Computed values

formula	case	functional	remark	total electron ionization (EI) cross-section maximum [Å²]	electron energy at the ionization cross section maximum [eV]
gaseous SnMe(NH2)	name: amido(methyl)tin	binary-encounter-Bethe (BEB) theory on Hartree-Fock orbitals with an ωB97M-V threshold	not checked against measurements	10.0	64
gaseous IrCp(CO)(OH2)	name: aqua(carbonyl)(cyclopentadienyl)iridium	binary-encounter-Bethe (BEB) theory on Hartree-Fock orbitals with an ωB97M-V threshold	not checked against measurements; Hartree-Fock's electronic state may differ from DFT's	22.5	77
gaseous Mg(O2CH)2	name: bis(formato)magnesium	binary-encounter-Bethe (BEB) theory on Hartree-Fock orbitals with an ωB97M-V threshold	not checked against measurements	10.3	96
gaseous Cu(acac)2	name: bis(acetylacetonato)copper	binary-encounter-Bethe (BEB) theory on Hartree-Fock orbitals with an ωB97M-V threshold	not checked against measurements; Hartree-Fock's electronic state may differ from DFT's	29.4	86
gaseous Zr(iPr)(OMe)3	name: isopropyltrimethoxozirconium	binary-encounter-Bethe (BEB) theory on Hartree-Fock orbitals with an ωB97M-V threshold	not checked against measurements; Hartree-Fock's electronic state may differ from DFT's	25.3	80
gaseous GaCl(OiPr)	name: chloro(isopropoxo)gallium	binary-encounter-Bethe (BEB) theory on Hartree-Fock orbitals with an ωB97M-V threshold	not checked against measurements	14.9	78
gaseous Ru(tBu-dad)	name: (1,4-di-tert-butyl-1,4-diazabutadiene)ruthenium	binary-encounter-Bethe (BEB) theory on Hartree-Fock orbitals with an ωB97M-V threshold	not checked against measurements; its ionization threshold is unsure; Hartree-Fock's electronic state may differ from DFT's; a ground state's spin is unsure	35.9	74
gaseous InH2(hmds)	name: (bis(trimethylsilyl)amido)dihydridoindium	binary-encounter-Bethe (BEB) theory on Hartree-Fock orbitals with an ωB97M-V threshold	not checked against measurements	29.8	72
gaseous Ge(SiH3)3	name: tris(silyl)germanium	binary-encounter-Bethe (BEB) theory on Hartree-Fock orbitals with an ωB97M-V threshold	not checked against measurements	17.1	57
gaseous VO2(OH)	name: hydroxodioxovanadium	binary-encounter-Bethe (BEB) theory on Hartree-Fock orbitals with an ωB97M-V threshold	not checked against measurements; its ionization threshold is unsure; Hartree-Fock's electronic state may differ from DFT's	7.32	101
gaseous Sb(SH)2	name: bis(sulfanyl)antimony	binary-encounter-Bethe (BEB) theory on Hartree-Fock orbitals with an ωB97M-V threshold	not checked against measurements	12.9	56
gaseous BMe2(NHtBu)	name: (tert-butylamino)dimethylborane	binary-encounter-Bethe (BEB) theory on Hartree-Fock orbitals with an ωB97M-V threshold	not checked against measurements	20.3	76
gaseous BH2(NH3)	name: amminedihydridoboron	binary-encounter-Bethe (BEB) theory on Hartree-Fock orbitals with an ωB97M-V threshold	not checked against measurements	6.67	62
gaseous SnCl2(OiPr)	name: dichloro(isopropoxo)tin	binary-encounter-Bethe (BEB) theory on Hartree-Fock orbitals with an ωB97M-V threshold	not checked against measurements	18.4	74
gaseous SiMe2(OH)2	name: dihydroxydimethylsilane	binary-encounter-Bethe (BEB) theory on Hartree-Fock orbitals with an ωB97M-V threshold	not checked against measurements	11.8	82
gaseous Cu(CNMe)	name: (methyl isocyanide)copper	binary-encounter-Bethe (BEB) theory on Hartree-Fock orbitals with an ωB97M-V threshold	not checked against measurements; Hartree-Fock's electronic state may differ from DFT's	9.52	78